Bi2CoMnO6 (space group C2/c, no. 15)
functional: r2SCAN+U
bulk modulus: 131 GPa

FeRh5Ga4 (space group P4/mmm, no. 123)
functional: r2SCAN+rVV10
bulk modulus: 220 GPa